Calculated properties

* B_i (intralayer) in free-standing monolayer 2H-WS$_2$: rev-vdW-DF2 (remark: the same atoms are lower as another defect; not checked against measurements) charge-neutral formation energy, α-B reference 4.15 eV
* Ta on Mo's site beside a vacancy of Se in free-standing monolayer 2H-MoSe2: HSE06 (remark: a lower bound, as the guest's own compounds aren't counted; not checked against measurements) formation energy of the neutral defect under Mo-rich conditions, with μ_Ta referenced to bcc Ta 1.25 eV, formation energy of the neutral defect under Se-rich conditions, with μ_Ta referenced to bcc Ta 0.10 eV
* substitutional V on the Se site in freestanding monolayer 2H-WSe$_2$: r2SCAN+rVV10 (remark: not checked against measurements) formation energy when neutral (from bcc V and solid Se) 3.91 eV
* Re on Mo's site beside a vacancy of S in free-standing monolayer 2H-MoS2: r2SCAN+rVV10 (remark: a lower bound, as the guest's own compounds aren't counted; not checked against measurements) Mo-rich formation energy for charge state q = 0, with rhenium supplied from its hcp metal 2.66 eV, S-rich formation energy for charge state q = 0, with rhenium supplied from its hcp metal 1.27 eV